Within MACE-MPA-0 (machine-learned potential), a neutral Zr vacancy in Zr2CoPt3Si4 (P-4m2) (40-atom cell, from the pure elements) is found to have a formation energy E_f of 3.3 eV.